Computed values

Compound & Space group & Case & Functional & Result \\
\hline
monoclinic Na$_3$PaU$_2$Se$_6$ & C2/m, monoclinic & - & r2SCAN+rVV10 & formation energy -1.54 eV/atom \\
trigonal CsTlTeF$_6$ & P3, trigonal & - & r2SCAN shifted to the HSE06 gap + spin-orbit coupling & onset of direct absorption at 1 per μm 5.37 eV; calculated onset above band gap 0.17 eV; onset of direct absorption at 10 per μm 5.63 eV; direct absorption at 589 nm 0.00 per μm; efficiency of an ideal solar cell 0.5 μm thick by direct absorption 0.0 % \\
orthorhombic YSc$_2$Cu$_4$Si$_4$ & Immm, orthorhombic & - & r²SCAN & formation energy -0.67 eV/atom \\
rhombohedral Ba$_4$PaIr$_3$O$_{12}$ & R-3m, rhombohedral & - & r²SCAN & r2SCAN gap without the coupling 0.77 eV \\
Zr2Ni9Ge & P4/mmm & - & r²SCAN & formation energy -0.35 eV/atom \\
triclinic C$_{14}$H$_{15}$IO$_4$S & P-1, triclinic & - & r2SCAN+rVV10 & hole mass (at 11° from a) 3.0 m_e; hole mass (at 23° from the normal to the ac plane) 21 m_e; hole mass (at 20° from [1−1−1]) 47 m_e \\
(N2H5)(H2PO4) & P212121 & - & r2SCAN+rVV10 & electrons per atom (filled shells, P 3p) 1.1; band centre from the valence band top (filled shells, P 3p) -5.01 eV; electrons per atom (filled shells, O 2p) 5.0; band centre from the valence band top (filled shells, O 2p) -2.75 eV; electrons per atom (filled shells, N 2p) 3.8; band centre from the valence band top (filled shells, N 2p) -5.37 eV \\
monoclinic PbIn$_2$NpCl$_8$ & P2/m, monoclinic & - & r2SCAN+U & electrons per atom (filled shells, Pb 6s) 2.0; band centre from the valence band top (filled shells, Pb 6s) -7.04 eV; electrons per atom (filled shells, Pb 6p) 1.2; electrons per atom (filled shells, In 5s) 1.9; band centre from the valence band top (filled shells, In 5s) -1.90 eV; electrons per atom (filled shells, In 5p) 0.7 \\
triclinic CrAg$_2$Au$_8$ & P-1, triclinic & - & r²SCAN & calculated band gap 0.00 eV \\
orthorhombic Ba$_3$Pt$_3$Zn & Cmcm, orthorhombic & - & r²SCAN & volume 27.2 Å³/atom \\
orthorhombic Tl$_3$FeCl$_6$ & Cmc2$_1$, orthorhombic & - & r2SCAN+U+rVV10 & formation energy -1.09 eV/atom \\
rhombohedral Zr$_4$C$_2$Se & R-3m, rhombohedral & - & r²SCAN & mean Bader basin volume (Zr) 16.1 Å³; mean Bader basin volume (C) 15.3 Å³; mean Bader basin volume (Se) 23.8 Å³ \\
Li2LaCeF8 & I-4 & - & r2SCAN+U & magnetisation 0.072 T \\
CuAgAs2O6 & C2/c, #15 & - & HSE & calculated band gap 1.37 eV \\
hexagonal ordered LiTa$_{0.5}$Nb$_{0.5}$O$_2$ & P-6m2, hexagonal & - & r2SCAN + spin-orbit coupling & valence spin splitting 0.00 meV; conduction spin splitting 0.00 meV \\
Ag2MgGaTe4 & I-4 & - & r2SCAN+rVV10 & states at Fermi level with spin-orbit coupling 0.62 per eV per atom \\
monoclinic Ag$_2$Mn$_2$Fe(PO$_4$)$_3$ & C2, monoclinic & - & r2SCAN+U shifted to the HSE06 gap & calculated onset above band gap 0.07 eV; onset of direct absorption at 10 per μm 5.12 eV; direct absorption at 589 nm 5.2 per μm; efficiency of an ideal solar cell 0.5 μm thick by direct absorption 23.3 % \\
C11H7Co2N3O7 & P-1 & - & HSE & calculated least direct gap 3.77 eV \\
monoclinic CsGaCr$_2$O$_8$ & C2/m, monoclinic & - & r²SCAN & mean electron effective mass 4.50 m_e \\
orthorhombic Pu$_2$Ir$_5$B$_4$ & Fmmm, orthorhombic & 193Ir Mössbauer spectroscopy & r²SCAN & mean isomer shift against Ir metal 0.31 mm/s \\
tetragonal YPt$_2$Zn$_4$ & P4$_2$/mnm, tetragonal & - & r²SCAN & permittivity at 633 nm (ε1) -9.7; permittivity at 633 nm (ε2) 18 \\
CaLa3Mg2 & P4/mmm & - & r²SCAN & colour CIELAB (L*) 82; colour CIELAB (a*) 2; colour CIELAB (b*) 6; colour CIELAB (C*) 6 \\
tetragonal Ba$_2$SrSbN & P4/mmm, tetragonal & - & r2SCAN+rVV10 & bulk over shear modulus 1.38; longitudinal sound speed 4.10 km/s; transverse sound speed 2.49 km/s; mean sound speed 2.75 km/s; Debye temperature 260 K; minimum lattice thermal conductivity 0.51 W/(m K) \\
monoclinic Sr$_3$PdGa$_3$ & C2/m, monoclinic & - & r²SCAN & formation energy -0.55 eV/atom \\
FeNi12Ge3 & P4/mmm & - & r²SCAN & nearest neighbours (Fe–Ni) 2.47 Å; nearest neighbours (Ni–Ni) 2.47 Å; nearest neighbours (Ni–Ge) 2.50 Å \\
Na3AsF6 & P21/c & - & r²SCAN & field gradient Vzz (As) -0.84 ×10²¹ V/m²; field gradient's asymmetry (As) 0.98; quadrupole coupling size (As) 6.30 MHz; highest NQR line (As) 3.62 MHz \\
RbTlSnCl6 & P-31c & - & r2SCAN+rVV10 & nearest neighbours (Sn–Cl) 2.45 Å; nearest neighbours (Tl–Cl) 3.18 Å; nearest neighbours (Rb–Cl) 3.29 Å \\
orthorhombic SnTe$_2$ & Pbca, orthorhombic & - & r2SCAN+rVV10 & electrons per atom (filled shells, Sn 5s) 1.9; band centre from the Fermi level (filled shells, Sn 5s) -6.71 eV; electrons per atom (filled shells, Sn 5p) 2.0; electrons per atom (filled shells, Te 5s) 1.8; band centre from the Fermi level (filled shells, Te 5s) -12.15 eV; electrons per atom (filled shells, Te 5p) 4.2 \\
triclinic V$_3$OF$_{11}$ & P-1, triclinic & - & r2SCAN+U+rVV10 & volume 12.1 Å³/atom \\
tetragonal Rb$_2$EuMgSb$_2$ & P-4m2, tetragonal & - & r2SCAN+rVV10 & mean Bader charge (Rb) 0.73 e; mean Bader charge (Eu) 1.20 e; mean Bader charge (Mg) 1.41 e; mean Bader charge (Sb) -2.03 e \\
hexagonal Nb$_4$SnC$_2$S & P-6m2, hexagonal & - & r²SCAN & reflectance (450 nm) 42 %; reflectance (550 nm) 54 %; reflectance (633 nm) 62 %; reflectance (650 nm) 64 % \\
tetragonal KNa$_2$O(OH) & I4mm, tetragonal & - & r²SCAN & distance to the next valence band 0.00 eV \\